Simulation summary

With DFT (PBE), we obtain for CsAcOs4P4 (P4/mmm) an E_form of -0.6 eV per atom.
With r2SCAN meta-GGA, we obtain for MgZrIr2Sb2 (P-4m2) a mass density of 9.85 g/cc, an energy relative to the most stable decomposition products of 41 meV per atom, a cohesive energy of the solid of 5.19 eV per atom and a N(EF) of 0.48 per eV per atom.
Calculations on Sb in Si(001) under H at Δμ = −0.35 eV with r2SCAN meta-GGA yield a surface energy (E_surf) of 0.679 J/m², a clearing chemical potential of -1.06 eV, a distance to the nearest boundary in the phase diagram of 0.19 eV and an E_segr of -1.50 eV.
With DFT (PBE), we obtain for Cs2Cu5Au13 (C2/m) an E_form of -0.1 eV per atom.
With HSE06+D3, we obtain for Na2PdCl6 (R-3) a net magnetization of 0.0 Bohr magnetons per atom.
With r2SCAN meta-GGA, we obtain for BaScF5 (C2/c) a volume of 14 A^3/atom.
Calculations on NdMnPO (P4/nmm) with HSE06 hybrid DFT (remark: 4f levels left out) yield a calculated minimum direct band gap of 1.86 eV.
Calculations on HfCoGa5 (I4/mmm) with r2SCAN meta-GGA yield a net magnetization of 0.0 Bohr magnetons per atom.
With r2SCAN+rVV10, we obtain for In2Bi (P6_3/mmc) a volume of 28 A^3/atom.
Calculations on CsIr2Sb2 (I4/mmm) with r2SCAN meta-GGA yield an E_form of -0.4 eV per atom.
Calculations on PaTe2 (P-3m1) with DFT (PBEsol) yield a mass density of 7.80 g/cc and a N(EF) of 1.63 per eV per atom.
Calculations on BiCdO2Cl (R-3m) with r2SCAN+rVV10 yield an E_form of -1.2 eV per atom.
Calculations on Ba3CaNd8Pd4O20 (I4/m) (NSP calculation) with r2SCAN meta-GGA yield an E_form of -2.8 eV per atom.
Calculations on a (31-2) slab of AcAlSi (C2/m) with r2SCAN meta-GGA yield a workfunction of 3.6 eV.
Calculations on AcNi4In (Cmmm) with r2SCAN meta-GGA yield a volume of 16 A^3/atom.
Calculations on Li8HgCd3Cl16 (Pm) with r2SCAN+rVV10 yield an E_form of -1.7 eV per atom.
Calculations on CsLuTe2 (P-3m1) with r2SCAN+rVV10 yield a net magnetization of 0.0 Bohr magnetons per atom.
Calculations on Cu–0.072% Ta with a grain size of 120 nm and Σ5(100) twist grain boundaries with PBE segregation energy in McLean's isotherm yield a residual solute concentration in the matrix of 0.017 at%.
Calculations on a (001) slab of Ir5Ga4Sn (P4/mmm) with r2SCAN meta-GGA yield a workfunction of 4.3 eV.
With r2SCAN meta-GGA, we obtain for Ba2Be3B2O8 (R32) a net magnetization of 0.0 Bohr magnetons per atom.
Calculations on Sb impurity in Cu at 365 °C and −1.5 GPa with DFT (PBEsol) (remark: positive pressure is hydrostatic tension) yield a binding energy between a solute atom and a vacancy of 0.483 eV and a solute–vacancy exchange barrier of 0.459 eV.
With r2SCAN+U, scaled to measurement, we obtain for Cs2ZnTi2O6 (C222_1) an Eem(Mn²⁺) from r²SCAN+U of 2.21 eV.
Calculations on He_i in Zr5Al2Si (Cmcm) with r2SCAN meta-GGA yield a binding energy of an extra helium atom to the host lattice of -1.83 eV, a ΔV on adding one He atom of 5.0 Å^3 and a He-induced change in net cell magnetic moment (one atom added) of 0.00 μ_B.
With r2SCAN+rVV10, averaged at 300 K, we obtain for InBr2F (C2/m) an average hole effective mass of 2.57 m_e.